DFT results

HSE06 hybrid DFT gives ZrMoGe(100) (Pnma, No. 62) (3.5 Å thin film) (remark: doubtful: it includes the strain energy of another functional's geometry) a surface energy of 2.59 J/m2.
HSEsol gives SrCuSn<sub>2</sub>(001) (Cmcm, No. 63) (9.0 Å thin film) (remark: doubtful: it includes the strain energy of another functional's geometry) a surface energy of 0.79 J/m2.
DFT (PBEsol) gives Ta<sub>3</sub>Nb<sub>8</sub>(001) (C2/m, No. 12) (6.2 Å thin film) a surface energy of 2.79 J/m2.
HSEsol gives Y<sub>5</sub>PtZn<sub>4</sub>(101) (P4/mmm, No. 123) (10.4 Å thin film) (remark: doubtful: it includes the strain energy of another functional's geometry) a surface energy of 1.38 J/m2.
TM predicts that the (11-20) surface of InAsF6 (R-3) (15.2 Å film) (remark: doubtful: it includes the strain energy of another functional's geometry) has a surface energy of 0.13 J/m2.
DFT-LDA gives the (010) surface of MoNiB2 (P21/m) (7.6 Å film) (remark: doubtful: it includes the strain energy of another functional's geometry) a surface energy of 3.84 J/m2.
HSE06 hybrid DFT predicts that the (001) surface of LaZn2In (Pmma) (7.7 Å film) (remark: doubtful: it includes the strain energy of another functional's geometry) has a surface energy of 0.66 J/m2.
DFT (PBEsol) gives SbAlTe<sub>3</sub>(010) (P2<sub>1</sub>/m, No. 11) (6.1 Å thin film) a surface energy of 0.30 J/m2.
DFT (PBEsol) predicts that PdFeOTe(101) (P4/nmm, No. 129) (10.5 Å thin film) (remark: doubtful: the cells may differ in a second way, such as a distortion that only some of them made, so their differences needn't come from the stated change) has a surface energy of 0.83 J/m2.
PET-OMat-S (machine-learned potential) predicts that the (100) surface of Ti2PtNi2 (P4/mbm) (6.7 Å film) has a surface energy of 2.10 J/m2.
r2SCAN meta-GGA gives TiNi<sub>2</sub>Si<sub>6</sub>(10-10) (P-3m1, No. 164) (12.8 Å thin film) a surface energy of 1.50 J/m2.
HISS predicts that Pt<sub>3</sub>Sn<sub>2</sub>(001) (Pnma, No. 62) (8.8 Å thin film) (remark: doubtful: it includes the strain energy of another functional's geometry) has a surface energy of 0.98 J/m2.
DFT-LDA predicts that InVSe<sub>2</sub>(11-20) (P-6m2, No. 187) (9.8 Å thin film) (remark: doubtful: it includes the strain energy of another functional's geometry) has a surface energy of 0.95 J/m2.
DFT (PBEsol) gives Sr<sub>2</sub>UCu<sub>2</sub>S<sub>5</sub>(010) (C2/m, No. 12) (5.9 Å thin film) a surface energy of 0.94 J/m2.
DFT (PBEsol) gives the (010) surface of Mn2Rh3Ge (Cmmm) (6.4 Å film) a surface energy of 1.69 J/m2.
MS-PBEl predicts that Cu<sub>2</sub>HgSiSSe<sub>3</sub>(010) (Cm, No. 8) (8.0 Å thin film) (remark: doubtful: it includes the strain energy of another functional's geometry) has a surface energy of 0.26 J/m2.